Q: What does r²SCAN give for beta-MoGe2 in I4/mmm (+1.2% biaxial strain in the (100) plane)?
A: The length of lattice vector c is 8.290 Å, the volumetric mass density is 8.720 g/cc, the avg. NN distance rNN is 2.683 Å, the minimum first-shell distance around Mo is 2.707 Å, the distance from Mo to its farthest first-shell neighbor is 2.809 Å and the perpendicular strain ε⊥ along the (100) normal is -0.658 %.
Experiment gives unstrained MoGe2 (β, I4/mmm) a = 3.313, c = 8.195 Å (X-ray diffraction). Experiment gives unstrained MoGe2 (β, MoSi2 type, I4/mmm) a density of 8.91 g/cm³ (X-ray).

Q: What does DFT-LDA give for CdMg4Se3Te2 in Cm?
A: The calculated smallest valence-to-conduction band gap at the same k-point is 1.442 eV.

Q: What does r²SCAN give for Fe2Co4AlIn in P4/nmm?
A: The volume per atom is 12.2 Å^3/atom.

Task: estimate the r²SCAN result for Ga3AlN4 in P3m1 (-0.8% axial strain in the [0001] direction).
Answer: mean transverse normal strain 0.159 %

Task: estimate the HSE result for Ba2FeZnN in P4/mmm (remark: not the ground state; doubtful).
Answer: bulk modulus B0 57 GPa

Q: What does HSE06+D3(BJ) give for C6H12N4O8Sn in P-1?
A: The calculated smallest valence-to-conduction band gap at the same k-point is 4.113 eV.

Task: estimate the r2SCAN+D3(BJ) result for SiSe2 in Ibam (at 2 GPa).
Answer: strong-absorption onset (α = 10 μm⁻¹) 3.309 eV, reflectance (589 nm) 20.80 %, n at 589 nm 2.677, extinction coefficient k at 589 nm 0.000, n at 193 nm 3.045 and extinction coefficient k at 193 nm 2.023

Task: estimate the GGA-PBEsol result for ZrMoWO8 in Cm (+0.75% uniaxial strain along [010]).
Answer: E_strain 0.310 meV/atom and σ (uniaxial, tension positive) 0.693 GPa